First-principles data

[HSEsol] ordered In0.5Ga0.5S (P-6m2): calculated smallest direct gap = 1.756 eV
[PBEsol] orthorhombic Ag2SO4 (Fddd), -2% biaxial strain in the (100) plane: calculated smallest direct gap = 1.516 eV